Simulation summary

According to r²SCAN, ZnAlGeN3 (No. 4) has a D_calc of 5.20 g/cc, an E_hull (compound itself excluded from the hull) of 10 meV/atom and a cohesive energy Ec of 4.64 eV atom⁻¹. According to r²SCAN, SmGdCrNiSi4(102) (No. 59) has a vacuum work function of 3.29 eV. At the r²SCAN level, AlTiN (No. 166) shows a total magnetic moment per atom of 0.00 μB per atom. According to r²SCAN, the (210) surface of B2 VRu (Pm-3m) has a vacuum work function of 4.19 eV. According to r²SCAN+rVV10, Bi3GaTe6 (R-3m) has a total magnetic moment per atom of 0.00 μB per atom. According to r²SCAN+rVV10, MnS2(100) (No. 122) has a γ_surf of 0.25 J/m^2. According to r²SCAN, La2MoO6(103) (No. 121) has a γ_surf of 0.56 J/m^2. At the r²SCAN level, TiTa2AgZnSn2Ge (No. 100) (remark: the magnetic order is undecided) shows a total magnetic moment per atom of 0.07 μB per atom.